DFT results

| formula | space group | theory | result |
|---|---|---|---|
| SrTh2Au2Si4 | P-6m2 | DFT (PBE) | magnetization M 0.00 μB/atom |
| PbFCl-type CaBrF | - | r2SCAN meta-GGA | mass density 3.71 g/cc; energy relative to competing phases -24 meV/atom; crystal binding energy relative to isolated atoms 4.73 eV atom⁻¹ |